First-principles data

1. hydroxylated monoclinic HfO2(001), with 7.6 bridging OH per nm², reaction O-H* + GaMe3 → O-GaMe2* + CH4 (first ligand exchange), computational cell spanning 1.06 nm^2: r²SCAN+rVV10 length of the new Ga-O bond in the product 1.95 Å
2. amorphous InGaZnO4 surface with an OH density of 6.9 nm⁻², reaction O-GaMe2* + H2O → O-GaMe(OH)* + CH4 (co-reactant's ligand exchange; following O-H* + GaMe3 → O-GaMe2* + CH4; the grafted Ga is bonded to two O of the surface), 1.16 nm² simulation cell: r²SCAN+rVV10 (remark: one patch of a glass that a learned potential made; other bonds change too) length of the new Ga-O bond in the product 1.95 Å